Simulation summary

| formula | space group | case | theory | result |
|---|---|---|---|---|
| tetragonal CoIn3 | P42/mnm | calculated at 600 K | r²SCAN | median free path ℓ of the phonons that carry heat 7.2 nm; median phonon group velocity (heat-carrying modes) 1.7 km s⁻¹; median phonon lifetime (heat-carrying modes) 4.1 ps |
| tetragonal BaPr2Sc2O7 | P42/mnm | calculated at 600 K | r²SCAN | cubic force at classical thermal amplitudes (% of harmonic) 20; percent of heat-carrying phonon scattering due to four-phonon processes 9; coherence contribution to lattice thermal conductivity in percent 35 |